formula; space group; system; experiment; functional; remark; result
TiCoSi (10-10); P-62m; 20.6-Å-thick slab; -; PBEsol; -; electronic density of states near the Fermi level (within about 0.2 eV) 0.849 states/eV per atom
SrPd2PAs; P4mm; -; -; PET-OMat-S (machine-learned potential); -; formation energy from the elements -0.78 eV atom⁻¹
NbMoN2 (11-20); P-6m2; 8.7-Å-thick slab; -; r²SCAN; -; electronic density of states near the Fermi level (within about 0.2 eV) 0.379 states/eV per atom
Al4SbAs3; P-43m; P substituting for Sb, 1 in 4; -; r²SCAN; -; substitution energy -1.23 eV
Sc2Ni2SnTe; R3m; -; -; LDA; doubtful: it includes the strain energy of another functional's geometry; formation energy from the elements -0.84 eV atom⁻¹
LiMnAs (100); P4/nmm; 7.6-Å-thick slab; -; LDA; not the ground state; electron work function 3.59 eV
SiO2 (010); Pna2_1; 7.1-Å-thick slab; -; PBE; -; "mean nearest-neighbour distance 1.600 Å; slab thickness d between the centres of the outermost atoms 6.146 Å; shortest interatomic distance d_min 1.533 Å"
RuCuAl4; R-3m; zinc dopant on an aluminum site (Zn_Al) (10-fold site), Zn doping level: 25%; -; r²SCAN; -; electronic density of states near the Fermi level (within about 0.4 eV) 0.419 states/eV per atom
TaWSe4; -; antimony dopant on a tantalum site (Sb_Ta) in a sheet, 1 out of 6; -; PBE; -; electron work function 5.21 eV
PtCo2NiAl4; P4/mmm; -; -; SevenNet-l3i5 (machine-learned potential); -; average volume per atom 12.5 Å3/atom
Hf3Si3N8; R3; neutral Si vacancy, 28-atom cell; -; LDA; -; "computed largest energy gap near the Fermi level 1.622 eV; computed E_LUMO − E_HOMO 1.622 eV"
CrPS4; -; 2D slab; -; r²SCAN; -; largest local magnetic moment (spin contribution) 3.005 Bohr magnetons
KH2OBr3; Pc; -; -; PBEsol; -; "unit-cell edge length a 4.402 Å; lattice parameter b 9.193 Å; length of lattice vector c 8.758 Å"
HfNbCN (11-20); R3m; 4.8-Å-thick slab; -; PBE; -; electronic density of states near the Fermi level (within about 0.2 eV) 0.473 states/eV per atom
ordered Cd0.2Zn0.8S0.8Te0.2 (11-20); R3m; 6.0-Å-thick slab; -; PBE; -; electron affinity χ 3.77 eV
Ti2CO2; I-4m2; phosphorus dopant on a carbon site (P_C), 1 out of 5; -; PET-OMat-S+D3(BJ) (machine-learned potential); -; substitution energy -1.45 eV
NbMoS4; C2/m; -; -; PBE+D3(BJ); doubtful; electronic density of states near the Fermi level (within about 0.4 eV) 0.449 states/eV per atom
InGaAlAs3; P3m1; (11-20) surface, 8.2 Å film; -; PBE; -; computed min. direct gap 1.408 eV
MoS2; -; neutral missing molybdenum atom (V_Mo) in a sheet, in-plane strain ε_xx = ε_yy = +1.2%, 36 atoms per cell; -; revTPSS; -; "computed largest energy gap near the Fermi level 0.612 eV; computed E_LUMO − E_HOMO 0.161 eV"
Zn2PI; R3m; -; -; SevenNet-0+D3(BJ) (machine-learned potential); -; average volume per atom 25.7 Å3/atom
Pd2Si; P31m; neutral missing palladium atom (V_Pd) (4-fold site), calculated in a cell of 27 atoms; -; LDA; -; "average displacement of first-nearest-neighbor atoms away from the defect site -0.072 Å; largest displacement of a host atom 0.234 Å"
trirutile Li2TiF6 (001); -; 18.1-Å-thick slab; -; r²SCAN; -; electron affinity χ 3.66 eV
B2 CaCd; -; -; -; MACE-MPA-0 (machine-learned potential); -; average volume per atom 28.6 Å3/atom
HfMoO5; Pm; -; -; HSE06; -; computed band gap E_g 1.68 eV
ordered TiSe1.5S0.5; -; 2D slab; -; r²SCAN; doubtful: it includes the strain energy of another functional's geometry; E_mix (reference: TiS2 and TiSe2 sheets of the same type) -1.684 meV/atom
NbS2; P42/mnm; (110) surface, 8.5 Å film; -; PBEsol; -; electronic density of states near the Fermi level (within about 0.2 eV) 0.685 states/eV per atom
Cd5S3Te2; I-4m2; (100) surface, 4.4 Å film; -; PBE+D4; doubtful: it includes the strain energy of another functional's geometry; E_surf 0.39 J/m²
SnGeC2; P3m1; Al substituting for Ge (site 2 of 2), 1 in 8; -; PBE; -; substitution energy -0.22 eV
rhombohedral WS2; -; 2D slab, 2-layer slab; bulk WS2 (3R, R3m): smallest direct gap 2.06 eV (77 K, A exciton transition energy, exciton binding not added); r²SCAN+rVV10; -; computed min. direct gap 1.917 eV
rhombohedral B4C; -; neutral missing carbon atom (V_C) (2-fold site), calculated in a cell of 60 atoms; "undoped B4C (R-3m): band gap 2.09 eV (boron carbide, exact stoichiometry not stated; later revised value)"; PBEsol; -; "computed largest energy gap near the Fermi level 0.325 eV; computed E_LUMO − E_HOMO 0.325 eV"
MnTe; P6_3/mmc; -; -; LDA; doubtful; net magnetic moment μ 0.80 Bohr magnetons per atom
MgHf2O5; Cmcm; -; -; PBE; -; incompressibility 151 GPa